{"compound": "CuCd2GaTe4", "space_group": "I-42m", "method": "DFT-HSE06", "cell volume per atom [Å³/atom]": 31.4}